Computed values

Co$_2$PtSn$_4$ (R$\bar{3}$m, #166); r2SCAN; magnetic moment 0.00 μB/atom